DFT (LDA) gives the (11-20) surface plane of rhombohedral CaPbS2 in #166 (6.1 Å thick film) (remark: doubtful: it includes the strain energy of another functional's geometry) a surface energy σ of 0.94 J/m^2. r2SCAN+rVV10 gives the (0001) surface of corundum-type In2O3 in R-3c (4.9 Å film) (remark: doubtful: it includes the strain energy of another functional's geometry) a surface energy σ of 1.51 J/m^2. r2SCAN+rVV10 predicts that the (001) surface plane of monoclinic InTaO4 (10.3 Å thick film) has a surface energy σ of 1.75 J/m^2. PW91 gives the (11-20) surface plane of trigonal ordered In0.5Ga0.5As0.5Sb0.5 in #156 (6.5 Å thick film) (remark: doubtful: it includes the strain energy of another functional's geometry) a surface energy σ of 0.33 J/m^2.